Computed values

## ordered Ba0.5Sr0.5HfO3 [Cmmm, orthorhombic]
MACE-MPA-0 (machine-learned potential) results
shear modulus (Hill average): 94.00 GPa
Young's modulus (Hill average): 234.2 GPa
Poisson's ratio (Hill average): 0.246
longitudinal speed of sound in a polycrystal: 5.992 km/s
transverse speed of sound in a polycrystal: 3.479 km/s
elastic Debye temperature: 471.4 K

## Mg2HgZnTe4 [R3m]
PET-MAD-S 1.6 (machine-learned potential) results
shear modulus (Hill average): 14.61 GPa
Young's modulus (Hill average): 38.90 GPa
elastic constant C11: 61.59 GPa
elastic constant C12: 27.82 GPa
elastic constant C13: 24.60 GPa
elastic constant C33: 69.35 GPa

## ordered Al0.25Ga0.75Sb0.25As0.75 [R3m, rhombohedral]
GFN1-xTB (tight binding) results
shear modulus (Hill average): 23.47 GPa
Young's modulus (Hill average): 62.06 GPa
highest zone-centre vibration of the computed cell: 320.0 cm⁻¹
energy of mixing from Al4SbAs3 and Ga4SbAs3 in the P-43m structure: -22.94 meV/atom
Poisson's ratio (Hill average): 0.322
Vickers hardness (empirical estimate): 3.544 GPa

## Al5GaN4AsP [P3]
PET-OMat-S (machine-learned potential) results
shear modulus (Hill average): 72.38 GPa
Young's modulus (Hill average): 181.9 GPa
highest zone-centre vibration of the computed cell: 715.1 cm⁻¹
energy of mixing from Al5GaN4As2 and Al5GaN4P2 in the P31m structure: -0.360 meV/atom
Poisson's ratio (Hill average): 0.257
Vickers hardness (empirical estimate): 10.93 GPa